formula & system & theory & remark & overall reaction energy per atom removed [eV] \\
\hline
LaF$_3$(0001) & reaction La* + 3 F* + CO(g) → La vacancy + LaF3(CO)(g) at a top La atom (originally bonded to 9 F), 1.33 nm² cell & rev-vdW-DF2//r²SCAN+rVV10 & not checked against measurements & 5.01 \\